- surface dissociation step AlHI2* + * → AlHI* + I* on Al/Ni-terminated NiAl(110): harmonic transition-state theory on r2SCAN+rVV10//rev-vdW-DF2 (remark: the same calculation in rev-vdW-DF2 missed its lab check on barriers) log10 k_fwd (s⁻¹) at 200 °C 11.7, log10 k_fwd (s⁻¹) at 300 °C 11.8, log10 k_fwd (s⁻¹) at 400 °C 11.9, lg(k_rev/s⁻¹) at 300 °C, site-normalised, unit coverages 10.0, log10 of the reactive sticking coefficient at 300 °C 0.0
- splitting of SiFN(CH3)2* into N(CH3)2* and SiF* on the CoSi2(111) surface with silicon as the outermost layer: harmonic transition-state theory on r2SCAN+rVV10//rev-vdW-DF2 (remark: the same calculation in rev-vdW-DF2 missed its lab check on barriers) log10 k_fwd (s⁻¹) at 200 °C 8.6, log10 k_fwd (s⁻¹) at 300 °C 9.4, log10 k_fwd (s⁻¹) at 400 °C 9.9, lg(k_rev/s⁻¹) at 300 °C, site-normalised, unit coverages 8.1
- splitting of CHCO* into co-products CH* and CO* on the (111) face of molybdenum: harmonic transition-state theory on rev-vdW-DF2 (remark: this method missed its lab check on barriers) log10 k_fwd (s⁻¹) at 200 °C 8.0, log10 k_fwd (s⁻¹) at 300 °C 8.9, log10 k_fwd (s⁻¹) at 400 °C 9.6, lg(k_rev/s⁻¹) at 300 °C, site-normalised, unit coverages 10.0
- dissociation of SiCl2I2* into SiCl2I* and I* on the Si-terminated TiSi(210) surface (lattice parameters b < c < a): harmonic transition-state theory on optB88-vdW//rev-vdW-DF2 (remark: the same calculation in rev-vdW-DF2 missed its lab check on barriers; an adsorbate has partly split; the barrier may be too low, as DFT didn't follow the whole path; it probably has a faster way to split) log10 k_fwd (s⁻¹) at 200 °C 12.2, log10 k_fwd (s⁻¹) at 300 °C 12.3, log10 k_fwd (s⁻¹) at 400 °C 12.3
- the reaction Ru(cymene)(chd)* → Ru(cyclo[C(C(CH3)2)CHCHC(CH3)CHCH])(chd)* + H* on Ru(0001) precovered with 3.8 NH per nm², 1.59 nm² cell, chd: 1,3-cyclohexadiene, cymene: p-cymene: harmonic transition-state theory on RPBE//rev-vdW-DF2 (remark: the barrier may be too high, as the path starts above the reactants' lowest state; may be too fast, as any rise to the separated fragments isn't counted; the reactant is unbound in this method, so this means little) log10 k_fwd (s⁻¹) at 200 °C -6.8, log10 k_fwd (s⁻¹) at 300 °C -3.3, log10 k_fwd (s⁻¹) at 400 °C -0.9
- the reaction SiHI3* → SiI3* + H* on Si-terminated NbSi2(10-12): harmonic transition-state theory on RPBE//rev-vdW-DF2 (remark: an adsorbate has partly split; the path may rise further; only an estimate, as no saddle converged) log10 k_fwd (s⁻¹) at 200 °C 10.2, log10 k_fwd (s⁻¹) at 300 °C 10.6, log10 k_fwd (s⁻¹) at 400 °C 10.9
- reaction Mo(N(CH3)2)4* + H* → Mo(N(CH3)2)3* + HN(CH3)2* on Si-terminated tetragonal MoSi2(112): harmonic transition-state theory on rev-vdW-DF2 (remark: this method missed its lab check on barriers; the path may rise further; only an estimate, as no saddle converged) 200 °C forward rate constant per site at unit coverages, log10(k/s⁻¹) 2.8, 300 °C forward rate constant per site at unit coverages, log10(k/s⁻¹) 4.2, 400 °C forward rate constant per site at unit coverages, log10(k/s⁻¹) 5.1, lg(k_rev/s⁻¹) at 300 °C, site-normalised, unit coverages -22.1
- the reaction SiHF* → SiF* + H* on Si/Ti-terminated Ti5Si3(0001): harmonic transition-state theory on rev-vdW-DF2 (remark: this method missed its lab check on barriers; the program warned about an electronic state; the barrier may be too low, as DFT didn't follow the whole path) log10 k_fwd (s⁻¹) at 200 °C 5.5, log10 k_fwd (s⁻¹) at 300 °C 6.8, log10 k_fwd (s⁻¹) at 400 °C 7.7, lg(k_rev/s⁻¹) at 300 °C, site-normalised, unit coverages 1.1
- loss of one H atom from adsorbed CH3CH2CH to the surface, forming CH3CH2C* and H*, on Si-terminated TaSi2(10-12): harmonic transition-state theory on optB88-vdW//rev-vdW-DF2 (remark: the same calculation in rev-vdW-DF2 missed its lab check on barriers) log10 k_fwd (s⁻¹) at 200 °C 9.1, log10 k_fwd (s⁻¹) at 300 °C 9.9, log10 k_fwd (s⁻¹) at 400 °C 10.4, lg(k_rev/s⁻¹) at 300 °C, site-normalised, unit coverages 6.9
- AlI3* → AlI2* + I* on Cu(111): harmonic transition-state theory on optB88-vdW//rev-vdW-DF2 (remark: the same calculation in rev-vdW-DF2 missed its lab check on barriers; it probably has a faster way to split) log10 k_fwd (s⁻¹) at 200 °C 11.5, log10 k_fwd (s⁻¹) at 300 °C 11.7, log10 k_fwd (s⁻¹) at 400 °C 11.8, lg(k_rev/s⁻¹) at 300 °C, site-normalised, unit coverages 12.0, log10 of the reactive sticking coefficient at 300 °C 0.0
- adsorbed-state conversion of Ti(NH2)I3 into Ti(HI)(NH)I2 on (100)-oriented TiN with nitrogen/titanium surface termination: harmonic transition-state theory on optB88-vdW//rev-vdW-DF2 (remark: the same calculation in rev-vdW-DF2 missed its lab check on barriers) log10 k_fwd (s⁻¹) at 200 °C -10.4, log10 k_fwd (s⁻¹) at 300 °C -6.1, log10 k_fwd (s⁻¹) at 400 °C -3.1, log10 of the reverse rate constant in s⁻¹ at 300 °C 11.0
- reaction Ir(acac)3* + O* → Ir(acac)2* + CH3C(O)2CHC(CH3)O* on Ir(211), acac: acetylacetonate: harmonic transition-state theory on rev-vdW-DF2 (remark: this method missed its lab check on barriers; the path may rise further; only an estimate, as no saddle converged; further bonds break past the saddle) 200 °C forward rate constant per site at unit coverages, log10(k/s⁻¹) -11.6, 300 °C forward rate constant per site at unit coverages, log10(k/s⁻¹) -7.4, 400 °C forward rate constant per site at unit coverages, log10(k/s⁻¹) -4.5, lg(k_rev/s⁻¹) at 300 °C, site-normalised, unit coverages -26.5
- NH* dissociation into H* and N* on Rh(111) with 6.0 preadsorbed NH per nm², 1.01 nm² of surface per periodic cell: harmonic transition-state theory on rev-vdW-DF2 (remark: this method missed its lab check on clean surfaces' barriers; the layer rearranges into a higher form than its reference, and a lower one may exist) log10 k_fwd (s⁻¹) at 200 °C 2.5, log10 k_fwd (s⁻¹) at 300 °C 4.5, log10 k_fwd (s⁻¹) at 400 °C 5.8, lg(k_rev/s⁻¹) at 300 °C, site-normalised, unit coverages 4.1
- the reaction Al(C2H5)F* → AlF* + C2H5* on Al-terminated γ-TiAl(110): harmonic transition-state theory on optB88-vdW//rev-vdW-DF2 (remark: the same calculation in rev-vdW-DF2 missed its lab check on barriers) log10 k_fwd (s⁻¹) at 200 °C 7.4, log10 k_fwd (s⁻¹) at 300 °C 8.3, log10 k_fwd (s⁻¹) at 400 °C 9.0, lg(k_rev/s⁻¹) at 300 °C, site-normalised, unit coverages 12.2
- H atom transfer from adsorbed AlHCl to the Al-terminated θ-CuAl2(001) surface, leaving AlCl*: harmonic transition-state theory on RPBE//rev-vdW-DF2 log10 k_fwd (s⁻¹) at 200 °C 6.7, log10 k_fwd (s⁻¹) at 300 °C 7.7, log10 k_fwd (s⁻¹) at 400 °C 8.5, lg(k_rev/s⁻¹) at 300 °C, site-normalised, unit coverages 11.2
- splitting of CHCH(O)CHCHC* into co-products CCHCHCHO* and CH* on the (110) face of tungsten: harmonic transition-state theory on RPBE//rev-vdW-DF2 log10 k_fwd (s⁻¹) at 200 °C 9.9, log10 k_fwd (s⁻¹) at 300 °C 10.5, log10 k_fwd (s⁻¹) at 400 °C 10.9, lg(k_rev/s⁻¹) at 300 °C, site-normalised, unit coverages -0.4
- surface reaction Al(CH3CH(CH2)CH3)I2(ads) → AlI2(ads) + CH3CH(CH2)CH3(ads) on the Al termination of Al3Ti(110): harmonic transition-state theory on r2SCAN+rVV10//rev-vdW-DF2 (remark: the same calculation in rev-vdW-DF2 missed its lab check on barriers; an adsorbate has partly split) log10 k_fwd (s⁻¹) at 200 °C 8.3, log10 k_fwd (s⁻¹) at 300 °C 9.0, log10 k_fwd (s⁻¹) at 400 °C 9.5
- reaction cyclo[CCHCHCHCHCH]* → CHCHCHCHCHC* on Si-terminated C49-TiSi2(021) (axes a < c < b): harmonic transition-state theory on optB88-vdW//rev-vdW-DF2 (remark: the same calculation in rev-vdW-DF2 missed its lab check on barriers) log10 k_fwd (s⁻¹) at 200 °C -0.4, log10 k_fwd (s⁻¹) at 300 °C 1.8, log10 k_fwd (s⁻¹) at 400 °C 3.3, log10 of the reverse rate constant in s⁻¹ at 300 °C 6.1
- Al(CH3CH(CH2)CH3)3* → Al(CH3CH(CH2)CH3)2* + CH3CH(CH2)CH3* on the Al/Sc-terminated Al3Sc(111) surface: harmonic transition-state theory on optB88-vdW//rev-vdW-DF2 (remark: the same calculation in rev-vdW-DF2 missed its lab check on barriers) log10 k_fwd (s⁻¹) at 200 °C 8.5, log10 k_fwd (s⁻¹) at 300 °C 9.0, log10 k_fwd (s⁻¹) at 400 °C 9.4, lg(k_rev/s⁻¹) at 300 °C, site-normalised, unit coverages 5.7, log10 of the reactive sticking coefficient at 300 °C 0.0
- formation of Al(N(CH3)2)2Cl* and Ta(CH3)3Cl* from Al(N(CH3)2)2* and Ta(CH3)3Cl2* on the Al termination of Al3Ta(110): harmonic transition-state theory on RPBE//rev-vdW-DF2 (remark: an adsorbed state has a lower form, perhaps behind a barrier; the program warned about an electronic state; a lower minimum lies just before the saddle) 200 °C forward rate constant per site at unit coverages, log10(k/s⁻¹) 5.7, 300 °C forward rate constant per site at unit coverages, log10(k/s⁻¹) 6.3, 400 °C forward rate constant per site at unit coverages, log10(k/s⁻¹) 6.7
- surface dissociation step SiICH2CHCH2* + * → SiCH2CHCH2* + I* on Co/Si-terminated CoSi(100): harmonic transition-state theory on optB88-vdW//rev-vdW-DF2 (remark: the same calculation in rev-vdW-DF2 missed its lab check on barriers) log10 k_fwd (s⁻¹) at 200 °C 8.4, log10 k_fwd (s⁻¹) at 300 °C 9.1, log10 k_fwd (s⁻¹) at 400 °C 9.5, lg(k_rev/s⁻¹) at 300 °C, site-normalised, unit coverages 11.5
- reaction HfCp(NH)* → HfCpN* + H* on Hf/N-terminated HfN(100): harmonic transition-state theory on optB88-vdW//rev-vdW-DF2 (remark: the same calculation in rev-vdW-DF2 missed its lab check on barriers; the program warned about an electronic state; the barrier may be too low, as DFT didn't follow the whole path) log10 k_fwd (s⁻¹) at 200 °C 2.5, log10 k_fwd (s⁻¹) at 300 °C 4.3, log10 k_fwd (s⁻¹) at 400 °C 5.5, lg(k_rev/s⁻¹) at 300 °C, site-normalised, unit coverages 6.9
- surface dissociation step COOH* + * → CO2* + H* on Ni/Si-terminated NiSi(111): harmonic transition-state theory on RPBE//rev-vdW-DF2 log10 k_fwd (s⁻¹) at 200 °C 6.5, log10 k_fwd (s⁻¹) at 300 °C 7.6, log10 k_fwd (s⁻¹) at 400 °C 8.4, lg(k_rev/s⁻¹) at 300 °C, site-normalised, unit coverages 0.8
- the reaction Al(CH3CH(CH2)CH3)Cl* → Al(CH3CH(CH2)CH3)* + Cl* on Al/Ir-terminated IrAl(110): harmonic transition-state theory on RPBE//rev-vdW-DF2 log10 k_fwd (s⁻¹) at 200 °C 9.8, log10 k_fwd (s⁻¹) at 300 °C 10.2, log10 k_fwd (s⁻¹) at 400 °C 10.6, lg(k_rev/s⁻¹) at 300 °C, site-normalised, unit coverages 11.0